First-principles data

1. Nb3Sb [Pm-3n]: DFT (PBEsol) net moment 0.00 μB per atom